DFT results

We ran r²SCAN on a sulfur substitutional on carbon (S_C) in 4H-silicon carbide (P63mc) (4H polytype, charge +1, Cs symmetry, atom: the defect's S, with 4 Si as neighbours) and found that its Einstein wavenumber ν̃_E in the stiffest direction with the remaining atoms held fixed is 413 cm-1, its Einstein wavenumber along the intermediate principal axis (all other atoms fixed) is 413 cm-1 and its ν̃_E (softest axis, all other atoms fixed) is 354 cm-1.